Crystal	Space group	Case	Functional	Remark	Heat of formation [eV/atom]
In4PAs3	P3m1	-	PET-OMat-S (machine-learned potential)	-	-0.23
GeTiO4	P-3m1	P-3m1 order with 62% unlike pairs	GGA-PBEsol	-	-2.34
NaCsNbSe2	P3m1	-	GGA-PBEsol	doubtful: it includes the strain energy of another functional's geometry	-0.57
NbZrSr2O6	P4/mmm	P4/mmm before relaxation	GGA-PBE	doubtful: it includes the strain energy of another functional's geometry	-3.05
Co2CS	Pmn21	-	PET-OMat-S (machine-learned potential)	-	0.09
Ca5OSe4	I4/mmm	-	GGA-PBEsol	-	-2.10
L10 FePd	P4/mmm	spins ferromagnetic	SCAN	doubtful: it includes the strain energy of another functional's geometry	-0.20
Bi3Sr	Pm-3m	-	MACE-MPA-0 (machine-learned potential)	-	-0.46
AlCrTiC	P3m1	ordered P3m1 structure with 33% unlike-atom pairs	DFT-LDA	doubtful: it includes the strain energy of another functional's geometry	-0.51
cubic perovskite PbCsF3	-	-	vdW-DF-C09	doubtful: it includes the strain energy of another functional's geometry	-2.72
Al2ScYO6	P21/c	-	MACE-MPA-0 (machine-learned potential)	-	-3.23
SnNbPb2Se6	P4/mmm	-	GGA-PBE	-	-0.22
Sn2WFe	P21	-	GGA-PBE	-	0.39
Cu5AgSb2	Amm2	-	GGA-PBEsol	doubtful: it relaxed to a cell whose proportions differ from the given one's by over 8%	0.12
SnCs2GeBr6	P4/m	-	MACE-MPA-0 (machine-learned potential)	-	-1.33
ordered SnS0.5Se0.5	P4/mmm	-	r²SCAN	-	-0.40